Calculated properties

Formula, Case, Theory, Remark, Result
MoCl₅(SH)⁻(g) → MoCl₄(SH)(g) + Cl⁻(g), -, ωB97M-V//ωB97X-D3(BJ), not checked against measurements; far from the other functionals, energy change on dissociation at 0 K 2.04 eV
gas-phase dissociative ionization e⁻ + PH2(NHMe) → PH(NHMe)⁺ + H + 2 e⁻, -, r2SCAN-D4//ωB97X-D3(BJ), not checked against measurements, thermochemical threshold at 0 K 10.15 eV
hydrogenated amorphous silicon nitride (SiN:H) with 20% H (modelled as Si44N62H26), one triplet O2 molecule, rev-vdW-DF2 on r2SCAN+rVV10 geometries, not checked against measurements; the glass is a bond-switching model; the search can miss sites where the gas takes an electron or reacts, "incorporation energy at the lowest-energy site (relative to the isolated gas species, negative if bound, median of 5 supercells) 0.02 eV"
a-In-Ga-Zn-O (In:Ga:Zn = 1:4:1) containing an O_i defect, "site whose relaxed geometry at charge 0 is a peroxide anion, neighbors In at 2.19 and 2.19 Å for one O, Ga at 1.87 Å and In at 2.27 Å for its partner, EF at the bottom of the conduction band, ½O₂ as reference", r2SCAN meta-GGA, "a learned potential made the glass; not checked against measurements, and a related check on crystals missed; a single hole may be bound too weakly; one site in one model; includes a lasting rearrangement of the glass; a lower form of another sort isn't counted", energy required to form the defect in charge state -1 -0.64 eV
wurtzite-structure Ga₀.₇₅Sc₀.₂₅N with 6.25% anion-site occupancy by oxygen and 2.08% charge-compensating metal-site vacancies, "no applied stress, one SQS realization with cell contents Ga₃₅Sc₁₂N₄₅O₃", r2SCAN+rVV10, this method missed its lab check, "in-plane optical dielectric constant (perpendicular to c) 5.53; ε∞,∥ 5.66"
antiparallel-stacked PtSe₂ bilayer in the AbC AcB configuration, "anions in capital letters, lowest plane first, electric field D/ε0 applied along the stacking axis, positive bottom to top, atoms not allowed to move", HSE06 on r2SCAN+rVV10 geometries, not checked against measurements, theoretical band gap Eg under a -2 V/nm external electric field 1.207 eV; theoretical band gap Eg under a 0 V/nm external electric field 1.224 eV; theoretical band gap Eg under a 2 V/nm external electric field 1.226 eV
Ba-doped monoclinic HfO₂ (P21/c) with Ba on 3.12% of cation sites and charge-compensating vacancies on 1.56% of O sites, "coherent with the (001) plane of the polar phase at -2% biaxial strain, in its own most stable orientation, one SQS supercell (Hf₃₁BaO₆₃)", r2SCAN meta-GGA, not checked against measurements, "direction-averaged clamped-strain static permittivity 17.1; static permittivity normal to the film at fixed strain, with its long axis along the film's normal and its twofold axis in the film's plane 15.2; orientationally averaged ε∞ 4.58; ε_min^S (static, smallest principal value) 14.5; intermediate principal component of the static permittivity tensor (clamped) 18.3; maximum principal value of the clamped static dielectric tensor (constant strain) 18.6"
adsorbed H₂ on Mo(110), -, detailed balance with unit sticking on RPBE//rev-vdW-DF2, the same calculation in rev-vdW-DF2 missed its lab check on binding energies, log10 k_des (s⁻¹) at 200 °C 12.6; log10 k_des (s⁻¹) at 300 °C 12.9; log10 k_des (s⁻¹) at 400 °C 13.0
amorphous InGaO_x (In/Ga = 1/1), "O atom (neighbours Ga at 1.90 Å (which has 4 O), Ga at 1.96 Å (4 O), In at 2.27 Å (5 O), In at 2.32 Å (5 O); 2.5 Å from the defect) at an O vacancy (charge +2; the missing O was bonded to 1 In and 2 Ga; nearest metals In at 2.1 Å, Ga at 2.2 Å, Ga at 2.3 Å, Ga at 2.7 Å and Ga at 3.2 Å)", r2SCAN ΔSCF, "not checked against measurements; a learned potential made the glass; includes a lasting rearrangement of the glass; without the cell's charged background, about 0.2 eV higher per unit of positive charge", O 1s XPS binding energy shift vs. the mean over O atoms in the defect-free film 0.84 eV
wurtzite Al₀.₇₅Sc₀.₂₅N co-doped with Mg on 2.08% of cation sites and O on 2.08% of anion sites, "stress-free, one Al₃₅Sc₁₂MgN₄₇O SQS, homogeneous ferroelectric reversal along the path through the layered-hexagonal nonpolar reference", r2SCAN meta-GGA, -, Ps along c (ΔP/2) 116.6 μC/cm2
V_O defect in the interface region of a-Al₂O₃ on a-InGaZn₄O₇, "z = 1.4 Å into a-InGaZn₄O₇ (z = 0 at interface 2), bonding neighbors: 2 In, 2 Zn", TASK, one site in one model; a metastable level in HSE06; the same calculation in HSE06 missed its lab check, "E(+1/0) − EV, with EV of amorphous InGaZn₄O₇ 1.01 eV"
amorphous HfO₂ with 6.7 OH/nm², "reaction HfCl4 → HfCl3* + Cl* at a full inhibitor layer of trimethoxy(propyl)silane (bound by Si(nPr)(OMe)3 + H* → SiC5H13O2* + CH4O; 2.5 per nm²), supercell area 1.19 nm², p_gas = 10 Pa", transition-state theory on optB88-vdW//r2SCAN+rVV10, "not checked against measurements; from a constrained structure, not a true saddle; in the adsorbed product the ligand only bridges to the surface; one patch of a glass that a learned potential made; the product can fall back, so it assumes a further step that takes 1 s; the top may be a constrained point on the way into the layer; with estimated vibrations", "log10 of the net turnover frequency in s⁻¹ at 150 °C, neglecting competing reactions 1.2; log10 of the net turnover frequency in s⁻¹ at 250 °C, neglecting competing reactions -1.5; log10 of the net turnover frequency in s⁻¹ at 350 °C, neglecting competing reactions -3.4"